Computed values

We ran LAK on ordered NiS0.5Se0.5 (No. 115) (at the lattice parameters of Pt2SSe) (remark: doubtful) and found that its magnetization M is 0.35 μ_B/atom.

When GaCr (No. 4) is calculated with r2SCAN meta-GGA, the enthalpy of formation is -0.06 eV/atom.

We ran SCAN on NbHfS4 (No. 164) (+0.8% [1-100] uniaxial strain) and found that its near-Fermi-level density of states (DOS, window half-width ≈ 0.4 eV) is 0.354 states/eV per atom.

We ran MACE-MPA-0 (machine-learned potential) on Rh5NiCe2B2 (No. 139) and found that its bulk modulus B0 is 180 GPa.

We ran r2SCAN meta-GGA on Pb7S2Se2Te3 (No. 12) and found that its enthalpy of formation is -0.59 eV/atom.

When L12 SnPd3 (No. 221) ((001) biaxial strain, ε = -2%) is calculated with LAK, the energy difference ΔE with respect to the unstrained lattice is 7.747 meV atom⁻¹ and the mean in-plane normal stress in the tension-positive convention is -3.737 GPa.

We ran r2SCAN meta-GGA on ordered Hf0.75Ti0.25O2 (No. 166) and found that its electron band mass is 2.79 m0.

When CuPdPtMn (No. 216) is calculated with AM05 (remark: not the ground state; doubtful: it includes the strain energy of another functional's geometry), the enthalpy of formation is -0.20 eV/atom.